Simulation summary

Ag2Cl6GaNa in R3, rhombohedral
functional: DFT (r2SCAN)
formation energy: -1.18 eV/atom

CuO2P2Y2Zn in P-4m2, tetragonal
functional: DFT (PBEsol)
formation energy: -1.85 eV/atom

C2GaSnV4 in P-6m2, hexagonal
functional: DFT (PBEsol)
formation energy: -0.50 eV/atom

Rb3AgBr2 in I4/mmm
functional: MS0
formation energy: -1.24 eV/atom

GeSb2Se4 in R-3m, rhombohedral
functional: rev-vdW-DF2
remark: doubtful: it includes the strain energy of another functional's geometry
formation energy: -0.26 eV/atom

BaPtSn3 in I4mm
functional: DFT (PBEsol)
formation energy: -0.74 eV/atom

AgCuGa2Zr8 in P422, tetragonal
functional: SG4
formation energy: -0.28 eV/atom

AsISrZn in R-3m, rhombohedral
functional: PET-OMat-S+D3(BJ) (machine-learned potential)
formation energy: -1.13 eV/atom

MgGa2SiO6 in R3
functional: RPA@r²SCAN
formation energy: -2.55 eV/atom

F6HgPdTl2 in C2/m, monoclinic
functional: r²SCAN+SOC
formation energy: -1.66 eV/atom

AsLiNi2P in Cmcm, orthorhombic
functional: SOGGA11
formation energy: -0.58 eV/atom

Hf2ZnGa in Fm-3m
functional: PET-MAD-S 1.6 (machine-learned potential)
formation energy: -0.29 eV/atom

As3BGaY in C2221, orthorhombic
functional: hybrid DFT (HSE06)
formation energy: -0.20 eV/atom

S2SeY2 in C2/c, monoclinic
functional: AM05
remark: doubtful: it includes the strain energy of another functional's geometry
formation energy: -1.97 eV/atom

LaCuIrP2 in I-4m2
functional: vdW-DF2
remark: doubtful: it relaxed to a cell whose proportions differ from the given one's by over 8%
formation energy: -0.67 eV/atom

AsLa2Te in P4/mmm, tetragonal
functional: WC
formation energy: -1.57 eV/atom